First-principles data

LAK ΔSCF on r²SCAN geometries run on a-InGaZnO (In:Ga:Zn = 4:2:3), In atom (neighbours O at 2.06, 2.10, 2.11, 2.11 and 2.28 Å; nearest metal Zn at 2.99 Å; 2.26 Å from the defect) at an O vacancy (charge +2; the missing O was bonded to 4 In; nearest metals In at 2.3 Å, In at 2.5 Å, In at 2.6 Å, Zn at 3.2 Å and In at 3.4 Å) (remark: not checked against measurements; a learned potential made the glass; without the cell's charged background, about 0.2 eV higher per unit of positive charge) finished: In 3d core-level shift (CLS) from the mean In binding energy in the pristine film = -0.10 eV
rev-vdW-DF2 run on outdiffusion of fluorine at the ZrSi2(021) surface with Si termination, axes c < a < b, the most weakly bound atom of an adsorbed layer of 9.8 F atoms/nm² (6 per cell), with the others left on the surface, from its most stable site 2.58 to 5.16 Å deep to that up to 2.58 Å deep (remark: not checked against measurements; a lower minimum on the inner side makes the barrier from there higher; the saddle leads to a state with another adatom moved) finished: overall energy barrier without zero-point correction = 0.61 eV, ZPE correction to the activation energy = -0.02 eV, pre-exponential factor at 300 °C = 6e+12 s⁻¹
PBEsol on r²SCAN+rVV10 geometries run on a free-standing (110) film of 6 cation layers cut from rutile (P42/mnm) GeO2, 2×1 cell, bare, doped with 2 La for Ge and 1 O vacancy per 36 Å² cell, dopants in the outermost cation layer (remark: the same calculation in r2SCAN+rVV10 missed its lab check) finished: seg. energy w.r.t. mid-film (negative means favorable) = -0.737 eV per La
r²SCAN ΔSCF on r²SCAN+rVV10 geometries run on hydroxylated α-Al2O3(0001), with 15.3 bridging OH per nm², Ir atom (in a molecule with no bond to the surface; bonded to 6 O) of intact adsorbed Ir(acac)3, coverage 0.73 per nm² (remark: its lab check passed, but had no case like this; its calibration, in a metal, may not carry over; less sure for a transition metal in a compound) finished: Ir 4f7/2 binding energy (referenced to the vacuum level of the adsorbate-free surface, calibrated to one measured line) = 66.81 eV
RPBE//rev-vdW-DF2 run on reaction Ni(EtCp)2(g) + 14 O2(g) → Ni(s) + 14 CO2(g) + 9 H2(g) (remark: this method missed its lab check, putting depositions too far uphill) finished: electronic energy of reaction = -54.84 eV, free energy change of the reaction at 200 °C, 1 bar of each gas = -60.17 eV, free energy change of the reaction at 300 °C, 1 bar of each gas = -61.02 eV, free energy change of the reaction at 400 °C, 1 bar of each gas = -61.91 eV
HSE06 on r²SCAN geometries run on amorphous In-Ga-Zn oxide (In:Ga:Zn = 1:4:1), O atom (bonded to 3 Ga; 2.89 Å from the defect) at an O vacancy holding one H (charge +1; as H on metal; the missing O was bonded to 2 Ga and 1 Zn; nearest metals Ga at 1.7 Å, Ga at 2.2 Å, Zn at 2.7 Å, Ga at 2.9 Å and Ga at 3.5 Å) (remark: such values missed their lab check; a learned potential made the glass) finished: ¹⁷O quadrupole coupling C_Q (eQV_zz/h) = 6.53 MHz
r²SCAN on HSE06 geometries run on monoclinic zirconium oxide in P2_1/c, #14, zirconium-site germanium paired with zirconium-site magnesium, charge -1, spin 1/2, about C1 symmetry, nucleus: O with 3 Zr at 2.12 to 2.16 Å and 1 O at 2.14 Å, 2.14 Å from the atom with the most spin (remark: this charge is never the stable one; in a test radical the isotropic part was over 25% off the all-electron value) finished: Fermi contact hyperfine coupling a_iso of ¹⁷O = -88.0 MHz, ¹⁷O anisotropic HFCC A_aniso (A∥ = A_iso + 2A_aniso) = -66.4 MHz
RPBE-D3//r²SCAN+rVV10 run on tBuNH2 adsorbed on Si(111), with one H on each top Si atom, coverage 0.87 per nm², intact (remark: not checked against measurements) finished: adsorption energy E_ads (negative = exothermic) = -0.24 eV
DFT (PBEsol) run on β-Si3N4(0001) covered with NH2 (6.0 nm⁻²) and NH (6.0 nm⁻²), band of the rock of CH2 bonded to C and Si (mixed with the rock of CH2 bonded to two C; one mode per cell) at the reacting site after the step N-H* + Si(nPr)(OMe)3 → N-Si(nPr)(OMe)2* + MeOH, 1.5 nm² cell (remark: such values missed their lab check in r2SCAN+rVV10; the product may have lower forms) finished: ν̃_harm = 656 1/cm
PBEsol + defect scattering theory run on Ni5Al3 in Cmmm, #65, oxygen interstitial paired with a nickel vacancy defect, vacancy on the 2a Ni site, with the a axis shorter than b (remark: not checked against measurements) finished: average residual resistivity per at.% over crystal directions, dilute limit = 29.8 μΩ cm per at.%
r²SCAN+rVV10 run on pristine AlN(10-10), N atom (in C10H24N3W; bonded to C and W, and to Al of the surface) of reacted W(NtBu)2(NMe2)2 (split into C10H24N3W (on Al and N) and C2H6N (on Al)), coverage 0.59 per nm² (remark: other products may be lower) finished: bond distance R(N–C) = 1.48 Å, bond distance R(N–W) = 1.87 Å, adsorbate–surface N–Al bond length = 2.00 Å, height z (z = 0 at the top heavy atom of the adsorbate-free surface) = 1.8 Å
LAK on r²SCAN geometries run on amorphous In-Ga-O with In:Ga = 1:1, O atom (bonded to 3 In and 1 Ga; 3.18 Å from the defect) at an O vacancy holding two H (charge 0; as two H on metals; the missing O was bonded to 2 In and 2 Ga; nearest metals Ga at 2.2 Å, Ga at 2.2 Å, In at 2.3 Å, In at 2.8 Å and In at 3.4 Å) (remark: such values missed their lab check; a learned potential made the glass) finished: ¹⁷O quadrupole coupling C_Q (eQV_zz/h) = 3.12 MHz